Computed values

Q: What does PET-OMat-S (machine-learned potential) give for neutral Sn_Sb in Sn2BiSbSe5 in Cm (36-atom cell, from the pure elements)?
A: The defect formation energy is -0.42 eV.

Q: What does HSE06+D3(BJ) give for a sheet of Nb2Sn3S10 in C2/m (1 layer)?
A: The calculated smallest direct gap is 0.635 eV.

Task: estimate the evGW0@r²SCAN result for P_N in MgHN in Ama2 (1 in 16).
Answer: calculated widest gap near the Fermi level 4.381 eV and calculated gap between filled and empty levels 4.381 eV

Q: What does GGA-PBEsol give for neutral Vac_C (next to 2 Ta and 4 Ti) in ordered TiTa0.5Nb0.5C2 in Pmmm (32-atom cell)?
A: The density of states within about 0.4 eV of the Fermi level is 0.297 states/eV per atom.

Task: estimate the GGA-PBEsol result for AlY in Pm-3m.
Answer: volume 22.6 Å³ per atom

Q: What does WC give for a (100) slab of Ta-Nb-W-Ru compound Ta2NbWRu2 in Cmmm (8.9 Å film)?
A: The work function is 4.30 eV.

Task: estimate the HSE result for a (010) slab of strontium zirconium tin oxide (Sr2ZrSnO6) in P2_1/c (5.8 Å film).
Answer: calculated band gap 4.30 eV

Task: estimate the HSE06+D3(BJ) result for an atomically thin sheet of niobium telluride (NbTe3) in Cmcm (1 layer).
Answer: density of states within about 0.2 eV of the Fermi level 0.296 states/eV per atom

Q: What does r²SCAN give for Cr_V in V-Zn compound VZn7 in Fm-3m (1 in 4) (remark: doubtful)?
A: The density of states within about 0.4 eV of the Fermi level is 0.334 states/eV per atom, the spin polarisation near the Fermi level is -17.88 %, the net spin moment of the cell is 2.96 μB and the largest spin moment on one atom is 3.197 μB.

Task: estimate the mBEEF result for a (110) slab of Ti-Ta-Nb-Rh compound TiTaNbRh in P4mm (6.7 Å film).
Answer: work function 4.27 eV

Q: What does r²SCAN give for Ge3Si3N8 in Cc?
A: The static permittivity is 8.4.

Task: estimate the PET-MAD-S 1.6 (machine-learned potential) result for ordered ScSe0.8S0.2 in I4/m.
Answer: energy of formation -1.88 eV per atom

Q: What does BEEF-vdW give for a neutral Te-on-I antisite in AgIn2Te3I in P1 (28-atom cell) (remark: doubtful: the moment doesn't fit the electron count, so bands are partly filled on this k-mesh)?
A: The net spin moment of the cell is 0.799 μB and the largest spin moment on one atom is 0.198 μB.

Q: What does HSE give for Al5As3Sb2 in Imm2?
A: The energy of formation is -0.47 eV per atom.

Task: estimate the r²SCAN-L result for Bi_Ti in potassium titanium niobium oxide (K2TiNbO6) in P4mm (1 in 4) (remark: doubtful: it includes the strain energy of another functional's geometry).
Answer: substitution energy 6.09 eV

Task: estimate the HSEsol result for the Nb-Pd compound Nb8Pd in I4/mmm.
Answer: density of states within about 0.4 eV of the Fermi level 0.719 states/eV per atom

Task: estimate the GGA-PBEsol result for As_Si (5-fold site) in ordered CaZn2Ge0.5Si1.5 in C222 (1 in 9).
Answer: density of states within about 0.4 eV of the Fermi level 0.181 states/eV per atom

Task: estimate the MGGAC result for a (11-20) slab of lithium antimonate in R-3c (7.8 Å film).
Answer: calculated band gap 2.00 eV

Task: estimate the r²SCAN+D3(BJ) result for ordered Hf0.5Zr0.25Ti0.25Se2 in C2/m.
Answer: volume 24.5 Å³ per atom

Task: estimate the GGA-PBEsol result for a (010) slab of ordered In0.4Al0.6As in Cm (6.2 Å film).
Answer: electron affinity 4.90 eV

Task: estimate the r²SCAN result for Si_Al (site 1 of 5) in Ni-Ag-Al compound NiAg4Al5 in Pm (1 in 20).
Answer: lattice constant a 2.903 Å, lattice constant b 4.251 Å, lattice constant c 12.66 Å, mean distance from the doped site to its 12 nearest neighbours 2.842 Å and change in volume per atom -0.034 %

Task: estimate the r²SCAN result for copper germanium selenide in Cmc2_1.
Answer: onset of strong absorption (10 per μm) 1.020 eV, reflectance at 589 nm 35.38 %, refractive index at 589 nm 3.152, extinction coefficient at 589 nm 1.507, refractive index at 193 nm 2.076 and extinction coefficient at 193 nm 1.622

Q: What does HSE give for a (010) slab of calcium sulfide (Ca6S5) in C2/m (17.9 Å film)?
A: The surface energy is 0.93 J/m².

Q: What does PBEsol+D3(BJ) give for BeHg2ZnSeTe3 in Pm (remark: doubtful: it includes the strain energy of another functional's geometry)?
A: The energy of mixing from Hg3ZnSeTe3 and Be3ZnSeTe3 in the Pmm2 structure is 7.789 meV/atom.

Task: estimate the r²SCAN result for the Sr-Pd-Pb compound SrPdPb3 in Fmm2.
Answer: volume 29.3 Å³ per atom

Task: estimate the r²SCAN result for a (10-10) slab of hafnium platinum telluride (Hf6PtTe2) in P-62m (19.8 Å film).
Answer: surface energy 1.31 J/m²

Task: estimate the rMS-RPBEl result for the Au-Cu-Ga compound Au3Cu3Ga in P6_3/m (remark: doubtful: it includes the strain energy of another functional's geometry).
Answer: energy of formation -0.11 eV per atom

Q: What does r²SCAN give for a (110) slab of Ti2CO in I4_1/amd (6.0 Å film)?
A: The density of states within about 0.2 eV of the Fermi level is 0.553 states/eV per atom.

Task: estimate the r²SCAN result for a (110) slab of Mn-Co-Al compound MnCo3Al4 in P4/mmm (4.0 Å film) (remark: doubtful: it includes the strain energy of another functional's geometry).
Answer: surface energy 2.19 J/m²

Q: What does r²SCAN give for a (100) slab of ordered Ga0.5Al0.5P in C2/m (19.3 Å film)?
A: The surface energy is 0.48 J/m².

Task: estimate the r²SCAN result for a neutral In vacancy in HfMn4In in F-43m (24-atom cell, from the pure elements) (remark: doubtful).
Answer: defect formation energy 3.28 eV

Q: What does GGA-PBEsol give for the (11-20) surface of KScO2 in P63/mmc (8.0 Å film)?
A: The ionization potential is 3.34 eV.